Computed values

ZrPtPd2 intermetallic in No. 123 | PET-OMAD-S (machine-learned potential) (remark: without LO-TO splitting) | highest-frequency Γ mode without LO–TO splitting 188 cm⁻¹